Computed values

compound  space group  case  measured  functional  remark  result
NaCu3V4O12  Im-3  Zn_Cu center, 1 out of 6  -  r2SCAN meta-GGA  -  density of states within about 0.4 eV of the Fermi level 0.336 states/eV per atom
Mg2SiO4  Fd-3m  Re substituting for Mg, 1 in 8  undoped Mg2SiO4 (forsterite, Pnma): band gap 8.4 eV (single crystal)  HSE06 hybrid DFT  -  calculated widest gap near the Fermi level 2.620 eV; calculated gap between filled and empty levels 1.840 eV; net spin moment of the cell 1 μB; largest spin moment on one atom 0.641 μB
LaCuPdSb2  Cmme  Bi substituting for Sb (4-fold site), 1 in 12  -  HSE06 hybrid DFT  -  density of states within about 0.4 eV of the Fermi level 0.299 states/eV per atom
Pt2AuTe3  P-3m1  -  -  DFT (PBEsol)  -  volume 22.7 Å³/atom
Ti3Ir2Ge3  P-62m  -  -  SOGGA  -  density of states within about 0.2 eV of the Fermi level 0.725 states/eV per atom
ordered PdIn0.5Al0.5  P4/mmm  -  -  DFT (PBEsol)  -  density of states within about 0.2 eV of the Fermi level 0.335 states/eV per atom; shear modulus (Hill average) 45.79 GPa; Young's modulus (Hill average) 124.5 GPa; elastic constant C11 189.4 GPa; elastic constant C12 132.6 GPa; elastic constant C13 124.9 GPa
V8Cr  I4/mmm  (100) slab, film thickness 13.3 Å  -  DFT-LDA  doubtful: it includes the strain energy of another functional's geometry  surface energy 2.87 J/m2
HfTiNbSi6  Imm2  (110) slab, film thickness 9.1 Å  -  DFT (PBEsol)  -  density of states within about 0.2 eV of the Fermi level 0.527 states/eV per atom
ordered Ta0.5Nb2.5W  I4/mmm  (100) slab, film thickness 9.1 Å  -  HISS  doubtful: it includes the strain energy of another functional's geometry  surface energy 2.72 J/m2
Ca2W2N5  C2/m  (001) surface, 11.4 Å film  -  r2SCAN meta-GGA  -  density of states within about 0.2 eV of the Fermi level 0.245 states/eV per atom
BaTlAs  P3m1  -  -  DFT (PBEsol)  -  electron effective mass 0.30 m_e
Ag2RuBr6  R-3  -  -  DFT-LDA  -  largest spin moment on one atom 1.176 μB
AgCuAlInTe4  I-4  -  -  DFT (PBEsol)  -  formation energy -0.25 eV/atom
Cs3Li3Fe3AsS5  P-1  close pair  -  HSE06 hybrid DFT  -  calculated widest gap near the Fermi level 0.655 eV; calculated gap between filled and empty levels 0.655 eV; net spin moment of the cell 24 μB; largest spin moment on one atom 3.552 μB
Co2Ni3Ru3Ge2Si6  P1  -  -  DFT (PBEsol)  -  density 7.895 g/cm³; mean distance to the nearest neighbour 2.344 Å; lattice constant a 6.423 Å; lattice constant b 6.468 Å; lattice constant c 6.470 Å; mean distance from Ni to its 13 nearest neighbours 2.607 Å
Pd2InSb  P-6m2  -  -  N12  -  density of states within about 0.4 eV of the Fermi level 0.494 states/eV per atom
gold(III) phosphate  C2/c  -  -  HISS  -  calculated widest gap near the Fermi level 4.574 eV; calculated gap between filled and empty levels 4.574 eV
Ag2InGa2Sn3  C222  -  -  AM05  doubtful: it includes the strain energy of another functional's geometry  energy of mixing from Ag2In3Sn3 and Ag2Ga3Sn3 in the C222 structure -2.635 meV/atom
Li2SeI6  R-3  two-dimensional (2D) nanosheet, 1L  -  rVV10  -  cleavage energy 0.30 J/m2
Mg5ZnO6  R32  Cd substituting for Zn, 1 in 4  -  r2SCAN0  -  calculated widest gap near the Fermi level 5.324 eV; calculated gap between filled and empty levels 5.324 eV
GaAl5N4P2  Cm  neutral P vacancy (site 2 of 2), 24-atom cell  -  DFT (PBEsol)  -  calculated widest gap near the Fermi level 0.304 eV; calculated gap between filled and empty levels 0.000 eV
trigonal selenium  P3121  Bi_Se center, 1 out of 27  -  r2SCAN meta-GGA  doubtful: it includes the strain energy of another functional's geometry  substitution energy 0.10 eV
YCoAl2  Cmcm  -  -  DFT (PBEsol)  -  volume 17.2 Å³/atom
Zr3PtNi2Zn3  P31m  neutral Zn-on-Ni antisite, 27-atom cell  -  DFT (PBEsol)  -  density of states within about 0.4 eV of the Fermi level 0.701 states/eV per atom